{"compound": "CoAlSi", "space_group": "F-43m", "method": "r2SCAN", "net magnetization [μB per atom]": 0.00}
{"compound": "KLiMoO4", "space_group": "P1", "method": "r2SCAN", "net magnetization [μB per atom]": 0.00}
{"compound": "Rb3(N3)Cl2", "space_group": "C2/m", "method": "r2SCAN", "net magnetization [μB per atom]": 0.00}
{"compound": "AsSeI", "space_group": "Pna21", "method": "r2SCAN+rVV10", "net magnetization [μB per atom]": 0.00}